Within r²SCAN, MgZn(CN2)2 in No. 24 is found to have a magnetic moment of 0.00 μ_B/atom.
Within r²SCAN, Ba2Ac2Si2O9 in No. 14 is found to have a magnetic moment of 0.00 μ_B/atom.